DFT results

The I_Se defect in Ge4Se3S (No. 2) (alloy with ordered site occupancy, 2i crystallographic site with 3 adjacent germanium atoms, 2.57 Å away on average) was studied in r2SCAN+rVV10, where its Bader charge of the I atom (defect charge +1) equals -0.34 e and its Bader charge of the I atom (defect charge -1) equals -0.42 e.